berthierite (FeSb2S4), -1.6% uniaxial strain along [100]
functional: GGA-PBEsol
remark: doubtful
energy relative to the unstrained cell: 1.091 meV/atom
uniaxial stress, positive in tension: -1.178 GPa

Pb2ZrNbO6 (space group P4/mmm, No. 123)
functional: MACE-MPA-0 (machine-learned potential)
formation energy: -2.31 eV per atom

MnSnTe3 (space group R3, No. 146)
functional: GGA-PBEsol
density of states within about 0.2 eV of the Fermi level: 0.478 states/eV per atom
spin polarisation near the Fermi level: 33.07 %
largest spin moment on one atom: 3.703 μB

HfSTe, nanosheet, +2% biaxial strain in its plane
functional: GGA-PBE
electron affinity: 4.58 eV

Hf2Ag (space group I4/mmm, No. 139), at 1.5 GPa
functional: r²SCAN
density of states within about 0.2 eV of the Fermi level: 0.356 states/eV per atom
mean Fermi velocity: 5.097 10⁵ m/s

Sc4Se3Te3 (space group Cm, No. 8)
functional: PBE+D3(BJ)
density: 5.655 g/cm³
mean distance to the nearest neighbour: 2.774 Å
lattice constant a: 14.06 Å
lattice constant b: 3.685 Å
lattice constant c: 9.154 Å
β of the conventional cell: 98.17 °

Pb10S9Se (space group C2/m, No. 12)
functional: HSE
calculated band gap: 0.90 eV

MnFe2CoNi12 (space group R-3m, No. 166)
functional: PET-OMat-S (machine-learned potential)
elastic constant C44: 80.05 GPa